## Ag6TcF12 in R-3
DFT (r2SCAN) results
Ag-site Vzz: 2.61 ×10²¹ V/m²
quadrupole asymmetry parameter for silver: 0.04
Tc-site Vzz: 1.48 ×10²¹ V/m²
quadrupole asymmetry parameter for technetium: 0.00
Tc NQCC (absolute value): 4.61 MHz
highest nuclear quadrupole resonance frequency of technetium: 0.768 MHz

## CsKGeF6 in P312
DFT (r2SCAN) results
Cs-site Vzz: -1.83 ×10²¹ V/m²
quadrupole asymmetry parameter for cesium: 0.00
Cs NQCC (absolute value): 0.151 MHz
highest nuclear quadrupole resonance frequency of cesium: 0.032 MHz
K-site Vzz: 3.14 ×10²¹ V/m²
quadrupole asymmetry parameter for potassium: 0.00

## tetradymite-type Hf2PTe2
r2SCAN+rVV10 results
Te-site Vzz: -3.51 ×10²¹ V/m²
quadrupole asymmetry parameter for tellurium: 0.00

## Au4Ge in Cmmm
DFT (r2SCAN) results
Ge-site Vzz: 5.76 ×10²¹ V/m²
quadrupole asymmetry parameter for germanium: 0.07
Ge NQCC (absolute value): 27.3 MHz
highest nuclear quadrupole resonance frequency of germanium: 4.55 MHz

## C6H4AgN3O3 in P-1
r2SCAN+rVV10 results
Ag-site Vzz: 11.6 ×10²¹ V/m²
quadrupole asymmetry parameter for silver: 0.82

## FrGdSe2 in R-3m
r2SCAN+rVV10 results
Se-site Vzz: -0.08 ×10²¹ V/m²
quadrupole asymmetry parameter for selenium: 0.30

## ScNi3Zn2 in P6/mmm
DFT (r2SCAN) results
Sc-site Vzz: 1.59 ×10²¹ V/m²
quadrupole asymmetry parameter for scandium: 0.00
Sc NQCC (absolute value): 8.43 MHz
highest nuclear quadrupole resonance frequency of scandium: 1.81 MHz
Ni-site Vzz: -3.76 ×10²¹ V/m²
quadrupole asymmetry parameter for nickel: 0.13

## K2Pt(CO3)2 in C2/m
DFT (r2SCAN) results
K-site Vzz: 0.62 ×10²¹ V/m²
quadrupole asymmetry parameter for potassium: 0.21
K NQCC (absolute value): 0.902 MHz
highest nuclear quadrupole resonance frequency of potassium: 0.454 MHz
C-site Vzz: 2.92 ×10²¹ V/m²
quadrupole asymmetry parameter for carbon: 0.45

## Ag2Au4Zn in Cmmm
DFT (r2SCAN) results
Ag-site Vzz: -1.88 ×10²¹ V/m²
quadrupole asymmetry parameter for silver: 0.90
Zn-site Vzz: -1.97 ×10²¹ V/m²
quadrupole asymmetry parameter for zinc: 0.01
Zn NQCC (absolute value): 5.81 MHz
highest nuclear quadrupole resonance frequency of zinc: 1.74 MHz

## CuCr2O5 in C2/c
r2SCAN+U results
Cu-site Vzz: -7.85 ×10²¹ V/m²
quadrupole asymmetry parameter for copper: 0.50
Cu NQCC (absolute value): 41.8 MHz
highest nuclear quadrupole resonance frequency of copper: 21.7 MHz
Cr-site Vzz: -3.24 ×10²¹ V/m²
quadrupole asymmetry parameter for chromium: 1

## Na3VO2S2 in Pbca
DFT (r2SCAN) results
V-site Vzz: -3.50 ×10²¹ V/m²
quadrupole asymmetry parameter for vanadium: 0.98
V NQCC (absolute value): 4.40 MHz
highest nuclear quadrupole resonance frequency of vanadium: 0.844 MHz

## Y2MgRu2 in C2/c
DFT (r2SCAN) results
Y-site Vzz: 5.36 ×10²¹ V/m²
quadrupole asymmetry parameter for yttrium: 0.54
Mg-site Vzz: -2.00 ×10²¹ V/m²
quadrupole asymmetry parameter for magnesium: 0.41
Mg NQCC (absolute value): 9.64 MHz
highest nuclear quadrupole resonance frequency of magnesium: 2.81 MHz

## ordered In0.2Ga0.8 in Fmmm
DFT (r2SCAN) results
In-site Vzz: -1.85 ×10²¹ V/m²
quadrupole asymmetry parameter for indium: 0.71
In NQCC (absolute value): 34.5 MHz
highest nuclear quadrupole resonance frequency of indium: 5.51 MHz

## ScCo2GeC in Cmcm
DFT (r2SCAN) results
C-site Vzz: -3.11 ×10²¹ V/m²
quadrupole asymmetry parameter for carbon: 0.51

## Mn(C4H4N2)2(SeCN)2 in C2/m
r2SCAN+rVV10 results
Mn-site Vzz: -3.54 ×10²¹ V/m²
quadrupole asymmetry parameter for manganese: 0.25
Mn NQCC (absolute value): 28.2 MHz
highest nuclear quadrupole resonance frequency of manganese: 8.37 MHz
Se-site Vzz: 54.4 ×10²¹ V/m²
quadrupole asymmetry parameter for selenium: 0.01

## NiOBr in P4/nmm
r2SCAN+U+rVV10 results
Ni-site Vzz: 1.82 ×10²¹ V/m²
quadrupole asymmetry parameter for nickel: 0.00
Ni NQCC (absolute value): 7.13 MHz
highest nuclear quadrupole resonance frequency of nickel: 3.56 MHz
O-site Vzz: -5.38 ×10²¹ V/m²
quadrupole asymmetry parameter for oxygen: 0.01